Computed values

Crystal & Symmetry & System & Functional & Result \\
\hline
CsFe3Te3 & P-3 & - & r2SCAN meta-GGA & volume 29.0 Å³ per atom \\
fluorite-type CoSi₂ & Fm3̄m, No. 225 & start: PBEsol & G₀W₀@PBEsol & lifetime of electrons at 2 eV by G0W0 from PBEsol 17.4 fs; inelastic mean free path of electrons at 2 eV by G0W0 from PBEsol 8.2 nm; lifetime of holes at 2 eV by G0W0 from PBEsol 5.2 fs; inelastic mean free path of holes at 2 eV by G0W0 from PBEsol 1.3 nm; inelastic mean free path of electrons at 5 eV by G0W0 from PBEsol 2.9 nm \\
rhombohedral Au₅Sb₂ & R3̄m, No. 166 & start: r²SCAN & G₀W₀@r2SCAN & lifetime of electrons at 2 eV by G0W0 9.0 fs; inelastic mean free path of electrons at 2 eV by G0W0 9.8 nm; lifetime of holes at 2 eV by G0W0 14.8 fs; inelastic mean free path of holes at 2 eV by G0W0 8.9 nm; inelastic mean free path of electrons at 5 eV by G0W0 3.0 nm \\
monoclinic S₃Si₂Te & P2₁/c, No. 14 & - & HSE06 hybrid DFT & calculated band gap 2.74 eV \\
Rb3BSe3 & P63/m & (10-11) surface & r2SCAN meta-GGA & surface energy 0.18 J/m² \\
tetragonal BCu₂InSe₄ & I4̄, No. 82 & - & r2SCAN meta-GGA & net magnetic moment 0.00 μB per atom \\
tetragonal Cl₄Cs₂I₂Pd & I4/mmm, No. 139 & - & perturbation theory (r2SCAN) & electronic permittivity, as AMSET was given it 7.6 \\
monoclinic Ag₂In₂STe₃ & C2, No. 5 & - & r2SCAN+rVV10 & net magnetic moment 0.00 μB per atom \\
Li5SbO5 & C2/m & - & G0W0 with spin-orbit coupling & calculated band gap 6.07 eV \\
hexagonal AlGaY & P6₃/mmc, No. 194 & - & DFT (PBEsol) & volume 20.0 Å³ per atom \\
MoB2O6 & C2 & - & HSE06 hybrid DFT & formation energy -2.16 eV per atom \\
W13Mo12Se24S26 & P-6 & - & HSE06+D3 & formation energy -0.81 eV per atom \\
orthorhombic BaCu₂O₆Sr₃ & Pmm2, No. 25 & - & r2SCAN meta-GGA & density 5.69 g/cm³; energy above competing phases 20 meV/atom; cohesive energy 4.95 eV/atom \\
orthorhombic NiO₃₆Si₂Sr₁₈Ti₆ & Fmmm, No. 69 & - & r2SCAN meta-GGA & shear modulus 80 GPa; Young's modulus 201 GPa \\
cubic BSb & - & - & r2SCAN+rVV10 & formation energy 0.30 eV per atom \\
hexagonal Bi₂In₂PbSn(0001) & P6̄m2, No. 187 & - & r2SCAN meta-GGA & surface energy 0.35 J/m² \\
cubic CF₄ & I4̄3m, No. 217 & - & rev-vdW-DF2 & net magnetic moment 0.00 μB per atom \\
cubic AsMgPd(210) & F4̄3m, No. 216 & - & DFT (PBEsol) & surface energy 1.04 J/m² \\
Mg2WMoN4 & P-6m2 & - & r2SCAN meta-GGA & density 8.26 g/cm³; energy above competing phases 0 meV/atom; cohesive energy 5.59 eV/atom \\
As2Se5 & Ama2 & - & HSE06 hybrid DFT & calculated band gap 1.78 eV \\
ScThS3 & Cmcm & - & r2SCAN+rVV10 & net magnetic moment 0.00 μB per atom \\
monoclinic Cu₃Ni₂ & C2/m, No. 12 & - & r2SCAN meta-GGA & density 9.30 g/cm³; energy above competing phases 45 meV/atom; cohesive energy 4.15 eV/atom; states at Fermi level 0.58 per eV per atom \\
cubic BF₇S & P23, No. 195 & element: S & the Bethe-Salpeter equation for an X-ray absorption spectrum (on r2SCAN's bands) & cross-section at the first peak of the S K edge by the Bethe-Salpeter equation 1.47 Mb \\
trigonal Ba₅C₂₄F₈ & P3̄, No. 147 & - & r2SCAN meta-GGA & formation energy -1.36 eV per atom \\